First-principles data

r2SCAN meta-GGA gives Ba$_2$SiSnZn$_2$ (space group P$\bar{6}$m2) an avg. Bader vol. (Ba) of 29.3 Å^3, an avg. Bader vol. (Zn) of 22.9 Å^3, an avg. Bader vol. (Sn) of 38.2 Å^3 and an avg. Bader vol. (Si) of 33.8 Å^3.
r2SCAN meta-GGA gives NScZr (space group P3m1) an avg. Bader vol. (Sc) of 12.4 Å^3, an avg. Bader vol. (Zr) of 22.7 Å^3 and an avg. Bader vol. (N) of 13.6 Å^3.
r2SCAN meta-GGA predicts that Ti7Co3 (space group P63mc) has an avg. Bader vol. (Ti) of 12.7 Å^3 and an avg. Bader vol. (Co) of 21.0 Å^3.
r2SCAN meta-GGA gives PtRh$_4$Ru$_4$ (space group I4/mmm) an avg. Bader vol. (Ru) of 13.2 Å^3, an avg. Bader vol. (Rh) of 13.8 Å^3 and an avg. Bader vol. (Pt) of 16.2 Å^3.
r2SCAN meta-GGA predicts that LaMg$_5$Pd$_2$ (space group Immm) has an avg. Bader vol. (La) of 25.9 Å^3, an avg. Bader vol. (Mg) of 11.2 Å^3 and an avg. Bader vol. (Pd) of 47.4 Å^3.
r2SCAN+rVV10 predicts that Cs2Rb3AgCl6 (space group C2/m) has an avg. Bader vol. (Cs) of 38.8 Å^3, an avg. Bader vol. (Rb) of 29.2 Å^3, an avg. Bader vol. (Ag) of 24.7 Å^3 and an avg. Bader vol. (Cl) of 37.3 Å^3.
r2SCAN meta-GGA predicts that BaMgSr$_2$ (space group I4/mmm) has an avg. Bader vol. (Ba) of 41.3 Å^3, an avg. Bader vol. (Sr) of 49.6 Å^3 and an avg. Bader vol. (Mg) of 56.5 Å^3.
r2SCAN meta-GGA predicts that I$_3$La$_5$O$_{10}$Te$_2$ (space group C2/m) has an avg. Bader vol. (La) of 19.3 Å^3, an avg. Bader vol. (Te) of 20.2 Å^3, an avg. Bader vol. (I) of 45.7 Å^3 and an avg. Bader vol. (O) of 14.8 Å^3.
r2SCAN meta-GGA predicts that Ba$_2$PtZn$_3$ (space group Fmmm) has an avg. Bader vol. (Ba) of 28.4 Å^3, an avg. Bader vol. (Pt) of 32.8 Å^3 and an avg. Bader vol. (Zn) of 24.2 Å^3.
r2SCAN+rVV10 gives Nb$_5$RhTe$_{12}$ (space group C2/m) an avg. Bader vol. (Rh) of 17.6 Å^3, an avg. Bader vol. (Nb) of 15.4 Å^3 and an avg. Bader vol. (Te) of 33.0 Å^3.
r2SCAN meta-GGA predicts that Au$_{12}$Pd$_3$Zn (space group P4/mmm) has an avg. Bader vol. (Pd) of 15.4 Å^3, an avg. Bader vol. (Au) of 17.6 Å^3 and an avg. Bader vol. (Zn) of 11.4 Å^3.
r2SCAN+U gives rubidium iron feldspar (FeO$_8$RbSi$_3$) an avg. Bader vol. (Rb) of 26.8 Å^3, an avg. Bader vol. (Fe) of 9.8 Å^3, an avg. Bader vol. (Si) of 2.8 Å^3 and an avg. Bader vol. (O) of 18.5 Å^3.
r2SCAN+rVV10 gives RhS$_4$Sb (space group C2/m) an avg. Bader vol. (Rh) of 13.8 Å^3, an avg. Bader vol. (Sb) of 15.2 Å^3 and an avg. Bader vol. (S) of 23.9 Å^3.
r2SCAN+rVV10 predicts that Cs3EuP2S8 (space group P21) has an avg. Bader vol. (Cs) of 37.0 Å^3, an avg. Bader vol. (Eu) of 18.3 Å^3, an avg. Bader vol. (P) of 9.8 Å^3 and an avg. Bader vol. (S) of 31.4 Å^3.
r2SCAN+rVV10 predicts that C$_7$H$_{13}$Cl$_2$N$_3$O$_2$ (space group P2$_1$) has an avg. Bader vol. (C) of 8.2 Å^3, an avg. Bader vol. (H) of 4.7 Å^3, an avg. Bader vol. (O) of 15.9 Å^3, an avg. Bader vol. (N) of 13.4 Å^3 and an avg. Bader vol. (Cl) of 33.9 Å^3.
r2SCAN+rVV10 predicts that C$_{16}$H$_{24}$N$_6$O$_8$ (space group P$\bar{1}$) has an avg. Bader vol. (C) of 7.9 Å^3, an avg. Bader vol. (H) of 4.7 Å^3, an avg. Bader vol. (O) of 16.7 Å^3 and an avg. Bader vol. (N) of 12.9 Å^3.